Calculated properties

Formula & Case & Method & Remark & Result \\
\hline
few-layer MoS$_{2}$ (5 layers, AbA BcB AbA BaB AbA stacking order) & anion positions in capital letters, lowest atomic plane first & HSE06 on r2SCAN+rVV10 geometries & not checked against measurements & mean electrostatic potential at layer 2's atoms minus layer 1's (from the bottom) -42.6 mV; mean electrostatic potential at layer 3's atoms minus layer 2's (from the bottom) 50.0 mV; mean electrostatic potential at layer 4's atoms minus layer 3's (from the bottom) -0.5 mV; mean electrostatic potential at layer 5's atoms minus layer 4's (from the bottom) -6.4 mV \\
5-layer stack of BN in Ab Ca Ab Ba Ab stacking & anion positions in capital letters, lowest atomic plane first & r2SCAN+rVV10 & not checked against measurements & mean electrostatic potential at layer 2's atoms minus layer 1's (from the bottom) -90.4 mV; electron transfer upward from layer 1 to layer 2 2.99 ×10¹² cm⁻²; mean electrostatic potential at layer 3's atoms minus layer 2's (from the bottom) 121.8 mV; electron transfer upward from layer 2 to layer 3 -3.28 ×10¹² cm⁻²; mean electrostatic potential at layer 4's atoms minus layer 3's (from the bottom) 1.9 mV; electron transfer upward from layer 3 to layer 4 0.01 ×10¹² cm⁻² \\
stack of α-In2Se3-type In2S3 (fourfold side up), α-In2Se3-type In2S3 (fourfold side down) and α-In2Se3-type In2S3 (fourfold side down) (bottom to top) in AcBbA BaAcB AbBcA stacking & anion positions in capital letters, lowest atomic plane first & DFT-LDA & not checked against measurements; rough, as the gap is nearly or fully closed & mean electrostatic potential at layer 2's atoms minus layer 1's (from the bottom) 125.6 mV; mean electrostatic potential at layer 3's atoms minus layer 2's (from the bottom) -1243.2 mV \\
5-layer stack of WS2 in AbA BcB CbC BcB AbA stacking & anion positions in capital letters, lowest atomic plane first & rev-vdW-DF2 & not checked against measurements & mean electrostatic potential at layer 2's atoms minus layer 1's (from the bottom) -52.4 mV; mean electrostatic potential at layer 3's atoms minus layer 2's (from the bottom) -0.7 mV; mean electrostatic potential at layer 4's atoms minus layer 3's (from the bottom) 0.7 mV; mean electrostatic potential at layer 5's atoms minus layer 4's (from the bottom) 52.4 mV \\
a 4-layer stack of MoSe2 in AbA CaC BcB CbC stacking & sites lettered from the bottom, anions in capitals & HSE06 on r2SCAN+rVV10 geometries & not checked against measurements & mean electrostatic potential at layer 2's atoms minus layer 1's (from the bottom) 54.3 mV; mean electrostatic potential at layer 3's atoms minus layer 2's (from the bottom) 47.1 mV; mean electrostatic potential at layer 4's atoms minus layer 3's (from the bottom) -7.3 mV \\
a 4-layer stack of H-MoTe2 in AbA CaC AcA CaC stacking & sites lettered from the bottom, anions in capitals & HSE06 on r2SCAN+rVV10 geometries & not checked against measurements & mean electrostatic potential at layer 2's atoms minus layer 1's (from the bottom) 58.1 mV; mean electrostatic potential at layer 3's atoms minus layer 2's (from the bottom) 1.2 mV; mean electrostatic potential at layer 4's atoms minus layer 3's (from the bottom) -8.4 mV \\
3-layer stack of WSi2N4 in AbBcBbA BaAcAaB AbBcBbA stacking & anion positions in capital letters, lowest atomic plane first & rev-vdW-DF2 & not checked against measurements & mean electrostatic potential at layer 2's atoms minus layer 1's (from the bottom) 5.4 mV; mean electrostatic potential at layer 3's atoms minus layer 2's (from the bottom) -5.4 mV \\
rhombohedrally stacked 8-layer WSe$_{2}$ with the layer sequence AbA BcB CaC AbA BcB CaC AbA BcB & anion positions in capital letters, lowest atomic plane first & optB86b-vdW & not checked against measurements & mean electrostatic potential at layer 2's atoms minus layer 1's (from the bottom) -41.0 mV; mean electrostatic potential at layer 3's atoms minus layer 2's (from the bottom) -50.7 mV; mean electrostatic potential at layer 4's atoms minus layer 3's (from the bottom) -50.8 mV; mean electrostatic potential at layer 5's atoms minus layer 4's (from the bottom) -50.6 mV; mean electrostatic potential at layer 6's atoms minus layer 5's (from the bottom) -50.7 mV; mean electrostatic potential at layer 7's atoms minus layer 6's (from the bottom) -51.0 mV \\
5-layer stack of InSe in AbbA BccB CaaC AbbA BccB stacking & anion positions in capital letters, lowest atomic plane first & HSE06 on r2SCAN+rVV10 geometries & not checked against measurements; rough at this method's coarser settings & mean electrostatic potential at layer 2's atoms minus layer 1's (from the bottom) 14.6 mV; mean electrostatic potential at layer 3's atoms minus layer 2's (from the bottom) 1.8 mV; mean electrostatic potential at layer 4's atoms minus layer 3's (from the bottom) -0.1 mV; mean electrostatic potential at layer 5's atoms minus layer 4's (from the bottom) -13.4 mV \\
stack of α-In2Se3-type Ga2Se3 (fourfold side down), α-In2Se3-type Ga2Se3 (fourfold side down) and α-In2Se3-type Ga2Se3 (fourfold side up) (bottom to top) in AbBcA BcCaB CbAaC stacking & anion positions in capital letters, lowest atomic plane first & rev-vdW-DF2 & not checked against measurements; rough, as the gap is nearly or fully closed & mean electrostatic potential at layer 2's atoms minus layer 1's (from the bottom) -874.7 mV; mean electrostatic potential at layer 3's atoms minus layer 2's (from the bottom) 73.7 mV \\
3-layer stack of GaSe in AbbA BccB AbbA stacking & anion positions in capital letters, lowest atomic plane first & optB86b-vdW & not checked against measurements & mean electrostatic potential at layer 2's atoms minus layer 1's (from the bottom) -14.9 mV; mean electrostatic potential at layer 3's atoms minus layer 2's (from the bottom) 14.9 mV \\
4-layer stack of GaS in AbbA BccB AbbA BccB stacking & anion positions in capital letters, lowest atomic plane first & HSE06 on r2SCAN+rVV10 geometries & not checked against measurements & mean electrostatic potential at layer 2's atoms minus layer 1's (from the bottom) 0.2 mV; mean electrostatic potential at layer 3's atoms minus layer 2's (from the bottom) 7.1 mV; mean electrostatic potential at layer 4's atoms minus layer 3's (from the bottom) -14.1 mV \\